First-principles data

Formula, Space group, Case, Functional, DOS near E_F (about ±0.4 eV) [states/eV per atom]
Bi3 Ga3 Y10, #189, "Vac_{Y}^{0} (next to 2 Bi, 3 Ga and 10 Y), supercell of 32 atoms", HSE06, 0.593
Al1 Ti3 Zr2, #190, "Al_{Zr}^{0}, supercell of 36 atoms", SCAN+rVV10, 1.120
Mo1 Ta2 W4, #166, "H_{i}^{0}, supercell of 28 atoms", r²SCAN, 0.361
Al6 Ni5 Pt1, #123, "Vac_{Ni}^{0} (site 3 of 3), supercell of 48 atoms", HSE06, 0.295